Simulation summary

| Formula | Space group | Case | Theory | Remark | Result |
|---|---|---|---|---|---|
| spinel Mg2VO4 | - | Ti atom occupying a Mg lattice site (Ti_{Mg}), 1 in 8 | r2SCAN | - | density of states within about 0.4 eV of the Fermi energy 0.248 states/eV per atom; spin polarisation of the electronic states near the Fermi level 99.53 %; M_tot per cell 6 μB; largest local magnetic moment (spin contribution) 1.449 μB |
| Ni6CuGe | P-6m2 | neutral Ni vacancy (site 1 of 2), 24-atom cell | N12 | - | density of states within about 0.4 eV of the Fermi energy 1.302 states/eV per atom; spin polarisation of the electronic states near the Fermi level -16.81 %; M_tot per cell 2.872 μB; largest local magnetic moment (spin contribution) 0.216 μB |
| tetragonal ScRhNi2B | P4/mmm | - | PBEsol | - | density of states within about 0.4 eV of the Fermi energy 0.617 states/eV per atom |
| cubic TaNiCuZn | F-43m | - | HSE06 | - | density of states within about 0.4 eV of the Fermi energy 0.308 states/eV per atom |
| monoclinic Nb8CuRh7 | C2/m | far pair | mBEEF | - | density of states within about 0.4 eV of the Fermi energy 0.815 states/eV per atom |
| Mn3Sn2Se2 | R-3m | - | PBEsol | - | density of states within about 0.4 eV of the Fermi energy 0.556 states/eV per atom; spin polarisation of the electronic states near the Fermi level -19.14 %; largest local magnetic moment (spin contribution) 1.856 μB |
| monoclinic TaAlF5 | C2/m | - | r2SCAN | doubtful: the cells may differ in a second way, such as a distortion that only some of them made, so their differences needn't come from the stated change | density of states within about 0.4 eV of the Fermi energy 0.745 states/eV per atom |
| rhombohedral V7Zn | R-3m | neutral vanadium-site vacancy (v_{V}) (next to 13 V and 1 Zn), 32-atom cell | PBEsol | - | density of states within about 0.4 eV of the Fermi energy 1.252 states/eV per atom |
| tetragonal Sr2PtAuN | P4/mmm | - | PBEsol | - | density of states within about 0.4 eV of the Fermi energy 0.427 states/eV per atom |
| tetragonal YPt2Cu2 | I4/mmm | neutral Cu self-interstitial (Cu_{i}), 25-atom cell | vdW-DF-C09 | - | density of states within about 0.4 eV of the Fermi energy 0.377 states/eV per atom |
| tetragonal GaSiTe4 | I-4 | - | MS-PBEl | - | density of states within about 0.4 eV of the Fermi energy 0.618 states/eV per atom |
| Ag9GaSn17 | I4mm | - | AM05 | - | density of states within about 0.4 eV of the Fermi energy 0.384 states/eV per atom |
| Ru2CoNi3Al6 | P3m1 | - | r2SCAN | - | density of states within about 0.4 eV of the Fermi energy 0.461 states/eV per atom |
| rhombohedral Ge6C | R3m | neutral Ge-site vacancy (V_{Ge}) (site 2 of 12), 42-atom cell | PBEsol | - | density of states within about 0.4 eV of the Fermi energy 0.197 states/eV per atom |
| YGaAl2 | P4/mmm | - | LDA | - | density of states within about 0.4 eV of the Fermi energy 0.346 states/eV per atom |
| cubic Ca2BiO4 | Fd-3m | neutral Bi-site vacancy (V_{Bi}), 56-atom cell | LDA | - | density of states within about 0.4 eV of the Fermi energy 0.234 states/eV per atom |
| hexagonal BaPd6Sb4 | P-6m2 | neutral Sb-site vacancy (V_{Sb}) (6-fold site), 33-atom cell | r2SCAN | - | density of states within about 0.4 eV of the Fermi energy 0.468 states/eV per atom |
| tetragonal Ta4MoCr | P4/mmm | neutral Mo-site vacancy (V_{Mo}), 24-atom cell | r2SCAN | - | density of states within about 0.4 eV of the Fermi energy 0.924 states/eV per atom |
| Ti2InN MAX phase | - | - | N12 | - | density of states within about 0.4 eV of the Fermi energy 0.549 states/eV per atom |
| orthorhombic tungsten diphosphide | - | Al atom occupying a W lattice site (Al_{W}), 8.33% Al | r2SCAN | - | density of states within about 0.4 eV of the Fermi energy 0.200 states/eV per atom |
| orthorhombic Mg10LaPd2 | Fmmm | - | PBEsol | - | density of states within about 0.4 eV of the Fermi energy 0.529 states/eV per atom |
| orthorhombic HfWTi2O8 | Cmmm | - | HSE06 | - | density of states within about 0.4 eV of the Fermi energy 0.368 states/eV per atom |
| tetragonal AgCu5P | P4/mmm | neutral Ag-site vacancy (V_{Ag}), 28-atom cell | PBEsol | - | density of states within about 0.4 eV of the Fermi energy 0.362 states/eV per atom |
| RuB2 | Pmmn | Be substituting for Ru, 1 in 8 | r2SCAN | - | density of states within about 0.4 eV of the Fermi energy 0.230 states/eV per atom |
| monoclinic GeSi4C4Sn | Cm | Ga atom occupying a Ge lattice site (Ga_{Ge}), 1 in 5 | HSE12s | - | density of states within about 0.4 eV of the Fermi energy 0.077 states/eV per atom |
| hexagonal HfTiAsP | P-6m2 | Si atom occupying an As lattice site (Si_{As}) (next to 6 Hf), 25% Si | PBEsol | - | density of states within about 0.4 eV of the Fermi energy 0.450 states/eV per atom |
| tetragonal W5MoAl2 | P-4m2 | - | PBEsol | - | density of states within about 0.4 eV of the Fermi energy 0.398 states/eV per atom |
| trigonal Ca3AuAl3Ge2 | P31m | neutral Al on the Ca site (Al_{Ca}), 27-atom cell | LDA | - | density of states within about 0.4 eV of the Fermi energy 0.260 states/eV per atom |
| TiFe4In | F-43m | neutral Ti-on-In antisite, 24-atom cell | WC | doubtful | density of states within about 0.4 eV of the Fermi energy 0.861 states/eV per atom; spin polarisation of the electronic states near the Fermi level -6.48 %; M_tot per cell 25.26 μB; largest local magnetic moment (spin contribution) 1.915 μB |
| rhombohedral Nb3W3PtAl | R3 | - | BEEF-vdW | - | density of states within about 0.4 eV of the Fermi energy 1.062 states/eV per atom; mixing enthalpy with respect to Pm-3 W6PtAl and Pm-3 Nb6PtAl 32.00 meV atom⁻¹ |
| rhombohedral MnBi2FeO6 | R-3 | - | r2SCAN | - | density of states within about 0.4 eV of the Fermi energy 0.198 states/eV per atom; spin polarisation of the electronic states near the Fermi level -33.89 %; largest local magnetic moment (spin contribution) 3.602 μB |
| tetragonal HfCoIn5 | P4/mmm | - | r²SCAN-L | - | density of states within about 0.4 eV of the Fermi energy 0.471 states/eV per atom |